Simulation summary

Calculations on Si: silicon with 3 Si removed, in charge state −1, structure 7b7bd4 with PBEsol yield an E_rel (start = 0) of -0.73 eV.